Calculated properties

HSE06 on r2SCAN+rVV10 geometries gives Zn-Ta co-doped wurtzite AlN with 25% Zn and 12.5% Ta on the cation sites (stress-free, single Al30Zn12Ta6N48 special quasirandom structure, collective polarization reversal through the hexagonal-BN-like intermediate) a theoretical energy gap (at the transition state) of 1.9 eV.

PBE0-D3(BJ)//ωB97X-D3(BJ) predicts that the gas-phase ion-pair formation e⁻ + Zn(OtBu)2 → Zn(OtBu)⁻ + OtBu⁺ (rearranged) + e⁻ (remark: not checked against measurements) has a 0 K thermochemical limit for the reaction of 7.82 eV.

ωB97X-D3(BJ) gives the precursor complex in the gas-phase ligand metathesis of NbBr5 with Al(CH3)3 giving Nb(CH3)Br4 and Al(CH3)2Br (singlet spin state) an interatomic distance R(Nb-Br) for the bond cleaved during the reaction of 2.52 Å, a Nb-Br Mayer bond order (bond broken by the reaction) of 0.94, an interatomic distance R(Al-C) for the bond cleaved during the reaction of 1.97 Å, an Al-C Mayer bond order (bond broken by the reaction) of 1.06, a r_Nb–C (bond formed during the reaction) of 4.21 Å and a Nb–C Mayer BO (bond made in the reaction) of 0.00.

optB88-vdW//rev-vdW-DF2 predicts that loss of one H from AlH3(N(CH3)3)* to form AlH2(N(CH3)3)* and H* on tungsten (110) (remark: the same calculation in rev-vdW-DF2 missed its lab check; it probably has a faster way to split) has an ETS − EIS, with the adsorbed reactant as initial state of 0.11 eV and an energy of the activated complex relative to the reactant in the gas phase of -3.57 eV.

HSE06 + Boltzmann transport with a constant mean free path predicts that LiYCu2P2 [P-3m1] (r2SCAN structure) (remark: the same calculation in r2SCAN missed its lab check; its Fermi surface is small, so slight doping could change this greatly) has a nH(295 K) from the magnitude of the mean Hall coefficient of 0.155 ×10²² cm⁻³ and a Hall mobility μH at 295 K per nanometer of mean free path of 2.61 cm²/Vs.

ωB97M-V/C-PCM//B3LYP-D4 predicts that the aqueous scission of the silicon–nitrogen bond in Si(NH2)3-NHBH2 (a molecular model for SiBN) by HF in the presence of H3O⁺ (reactants plus 3 explicit H2O, preformed etchant complex conc. 1 M, associative mechanism) (remark: this method missed its lab check; probably overstates the barrier, as another protonated group would leave first; ωB97M-V's Si-N barriers are far below those from measured etch rates) has a ΔG‡ at 25 °C (maximum rise in G from the reactants or any prior minimum) of 130.2 kJ/mol and a log10(k_Eyring/s⁻¹) per bond at 25 °C with 1 mol/L pre-associated etchant of -10.0.

LDA gives wurtzite GaN containing 33.3 at.% lutetium relative to total cations ((0001) film, εxx = εyy = -3%, single SQS cell (Ga32Lu16N48)) (remark: not checked against measurements) a clamped static relative permittivity perpendicular to the c axis of 10.40 and an εzz (static, z ∥ c) at constant strain of 11.85.

r2SCAN on r2SCAN+rVV10 geometries predicts that a C atom (bonded to 2 O and C) of intact adsorbed acetic acid on pristine cobalt (0001) substrate (areal coverage of 1.19 per square nanometer) has a C Bader charge (ground state) of 1.54 e, a final-state Bader charge of C, including the core-hole charge of 0.32 e, a C atomic spin moment (ground state) of -0.02 μ_B, a local spin magnetic moment on C in the core-hole state of 0.32 μ_B and an adsorbate's uptake of Bader electrons in response to core ionisation (overstates the charge transfer) of 1.05.